| formula | symmetry | method | remark | net magnetic moment μ [μB/atom] |
|---|---|---|---|---|
| cubic gold | #225 | r2SCAN meta-GGA | - | 0.0 |
| TbSc2Ni3Sb3 | Imm2 | r2SCAN meta-GGA | 4f moments left out | 0.0 |